First-principles data

[the mean of r²SCAN and BEEF-vdW] O/V(110) system after a total O2 exposure of 1000 L at T = 250 K (remark: a bulk oxide is more stable): differential adsorption energy of atomic oxygen at the coverage reached = -2.47 eV, average O adsorption energy = -4.30 eV
[the mean of r²SCAN and BEEF-vdW] O/Rh(111) system after a total O2 exposure of 100 L at T = 600 K: differential adsorption energy of atomic oxygen at the coverage reached = -1.39 eV, average O adsorption energy = -1.65 eV
[r²SCAN (VASP)] O/Ni(111) system after a total O2 exposure of 106 L at T = 400 K: differential adsorption energy of atomic oxygen at the coverage reached = -1.40 eV, average O adsorption energy = -2.18 eV
[the mean of r²SCAN and BEEF-vdW] chemisorbed O on 1 ML Pd/Pt(111) after dosing 30 L of O2 at 200 K (remark: a saddle wasn't confirmed): differential adsorption energy of atomic oxygen at the coverage reached = -1.26 eV, average O adsorption energy = -1.25 eV
[the mean of r²SCAN and BEEF-vdW] chemisorbed O on 1 ML Pt/Ir(111) after dosing 30 L of O2 at 200 K: differential adsorption energy of atomic oxygen at the coverage reached = -0.64 eV, average O adsorption energy = -0.57 eV
[r²SCAN (VASP, runs: 64)] oxygen on a monolayer of Mo on W(110), after 56 L of O2 at 300 K: differential adsorption energy of atomic oxygen at the coverage reached = -3.81 eV, average O adsorption energy = -4.14 eV
[r²SCAN (VASP)] oxygen on Zr(0001), after 30 L of O2 at 400 K: differential adsorption energy of atomic oxygen at the coverage reached = -6.12 eV, average O adsorption energy = -6.22 eV
[the mean of r²SCAN and BEEF-vdW] chemisorbed O on 1 ML Pt/Ru(0001) after dosing 1000 L of O2 at 250 K: differential adsorption energy of atomic oxygen at the coverage reached = -0.37 eV, average O adsorption energy = -0.31 eV
[the mean of r²SCAN and BEEF-vdW] oxygen on Co(0001), after 100 L of O2 at 250 K (remark: a bulk oxide is more stable): differential adsorption energy of atomic oxygen at the coverage reached = -2.20 eV, average O adsorption energy = -2.45 eV
[the mean of r²SCAN and BEEF-vdW] oxygen on a monolayer of Rh on Ru(0001), after 30 L of O2 at 200 K: differential adsorption energy of atomic oxygen at the coverage reached = -1.68 eV, average O adsorption energy = -1.75 eV
[r²SCAN (VASP)] oxygen on Ti(0001), after 36.5 L of O2 at 300 K: differential adsorption energy of atomic oxygen at the coverage reached = -5.80 eV, average O adsorption energy = -6.19 eV
[BEEF-vdW (VASP)] chemisorbed O on 1 ML Pd/Ru(0001) after dosing 1 L of O2 at 450 K: differential adsorption energy of atomic oxygen at the coverage reached = -0.62 eV, average O adsorption energy = -0.61 eV